DFT results

Compound; System; Functional; Remark; Result
one Fe atom on a free-standing trigonal-prismatic (1H) MoSe2 monolayer lacking one Se atom in the upper face and the Se atom directly beneath it; at the transition state for passing through; r²SCAN+rVV10; -; deformation energy of the sheet 3.06 eV
a-In-Zn-O (cation ratio In:Zn = 1:1); "Zn atom (bonded to 4 O; 3.64 Å from the defect) at an O vacancy (charge 0; the missing O was bonded to 2 In and 1 Zn; nearest metals Zn at 1.7 Å, In at 1.7 Å, In at 2.1 Å, In at 3.2 Å and In at 3.4 Å)"; DFT (r2SCAN); "such values missed their lab check; a learned potential made the glass"; "quadrupole coupling C_Q of ⁶⁷Zn -15.7 MHz; field-gradient asymmetry η 0.55"
CH3F adsorbed on fluorinated monoclinic HfO2(-111), with 18.3 F per nm²; coverage 0.76 per nm², intact; r²SCAN+rVV10; "not checked against measurements; the surface is metastable, as it has a lower form; a bond of the surface opens"; adsorption energy (negative if bound) -0.73 eV
gaseous TaH2Cl2; name: dichlorodihydridotantalum; binary-encounter-Bethe (BEB) theory on Hartree-Fock orbitals with an ωB97M-V threshold; "not checked against measurements; Hartree-Fock's electronic state may differ from DFT's"; "peak total electron-impact ionization cross section 11.2 Å²; electron energy at the peak of the ionization cross section 70 eV"